Simulation summary

With SevenNet-0 (machine-learned potential), we obtain for monoclinic ordered MgSnSi₀.₅Ge₀.₅O₅ (#8) a highest zone-centre vibration of the computed cell of 797.8 cm⁻¹.
With PET-OMat-S (machine-learned potential), we obtain for a sheet of In2AlGaSe4 a highest zone-centre vibration of the computed cell of 355.0 cm⁻¹ and an energy of mixing from InGaSe2 and InAlSe2 as such sheets of -3.351 meV/atom.
Calculations on monoclinic ordered Na₀.₅Li₁.₅CO₃ (#12) with MACE-MPA-0 (machine-learned potential) yield a highest zone-centre vibration of the computed cell of 1433 cm⁻¹.
Calculations on tetragonal SnWO₄ (#109) with PET-OMat-S (machine-learned potential) yield a highest zone-centre vibration of the computed cell of 732.8 cm⁻¹.
With GGA-PBEsol, we obtain for orthorhombic BAlNP (#26) a highest zone-centre vibration of the computed cell of 887.8 cm⁻¹.
Calculations on cubic AlSb with DFT-LDA yield a highest zone-centre vibration of the computed cell of 346.7 cm⁻¹.
With SevenNet-0 (machine-learned potential), we obtain for rhombohedral LaInO₃ (#167) a highest zone-centre vibration of the computed cell of 593.3 cm⁻¹.
With GFN1-xTB (tight binding), we obtain for Al4PSbAs2 (Pm) a highest zone-centre vibration of the computed cell of 413.4 cm⁻¹.
Calculations on tetragonal SnS₂ (#137) with PBE+D3(BJ) yield a highest zone-centre vibration of the computed cell of 374.1 cm⁻¹.
Calculations on tetragonal ordered Mg₀.₅Zn₀.₅O (#123) with GGA-PBE yield a highest zone-centre vibration of the computed cell of 478.0 cm⁻¹ and an energy of mixing from MgO and ZnO in the Fm-3m structure of -6.451 meV/atom.
With DFT-LDA, we obtain for an ultrathin sheet of AlBN₂ a highest zone-centre vibration of the computed cell of 1298 cm⁻¹.
With GGA-PBE, we obtain for zincblende GaP (#216) a highest zone-centre vibration of the computed cell of 348.5 cm⁻¹.